DFT results

Ni2RaS4 (P21/m)
functional: r2SCAN
EFG tensor eigenvalue Vzz for Ra: 9.37 ×10²¹ V/m²
EFG asymmetry parameter η at the Ra site: 0.48

Ba4As2S (I-42d)
functional: r2SCAN+rVV10
ΔEf: -1.69 eV/atom